Simulation summary

r²SCAN gives Fe5Zn2Al (I4/mmm) an interband ε2 (3 eV) of 11 and an interband ε2 (5 eV) of 6.8.